formula, space group, system, functional, result
Zn2SnAs3, Cm, Imm2 site ordering, r2SCAN, ρ 5.446 g cm⁻³; average distance from each atom to its closest neighbor 2.472 angstrom
Fe13Ge3, Pm-3m, under uniaxial strain of +0.75% in the [110] direction, HSE06, theoretical band gap Eg 0.00 eV